Simulation summary

- GaBN2 in P-4m2: PBEsol (remark: doubtful: the cell and its end members may not have kept one structure) energy of mixing from BN and GaN in the F-43m structure 327.5 meV/atom
- HgCd4Se2Te3 in Imm2: r²SCAN (remark: without LO-TO splitting) highest zone-center phonon 173 cm⁻¹
- HfNa2Br6 in C2/m: PET-MAD-S 1.6 (machine-learned potential) formation energy -1.81 eV per atom
- AlB3P3As in Pm: PET-OMAD-S (machine-learned potential) shear modulus (Hill average) 82.98 GPa, Young's modulus (Hill average) 203.8 GPa, Poisson's ratio (Hill average) 0.228, Vickers hardness (empirical estimate) 12.53 GPa, longitudinal speed of sound in a polycrystal 8.392 km/s, transverse speed of sound in a polycrystal 4.981 km/s